Q: What does rev-vdW-DF2//r²SCAN+rVV10 give for (benzene)(1,3-cyclohexadiene)ruthenium adsorbed on a full inhibitor layer of (dimethylamino)trimethylsilane (bound by SiMe3(NMe2) + H* → SiC3H9* + C2H7N; 0.7 per nm²) on methylated amorphous SiO2 with 2.8 Si-CH3/nm² and 1.4 OH/nm² (model of SiOCH) (1.45 nm² cell) (remark: not checked against measurements; one patch of a glass that a learned potential made; the slab may have a lower form)?
A: The molecular adsorption energy, E(surface + molecule) − E(surface) − E(molecule) is -0.57 eV.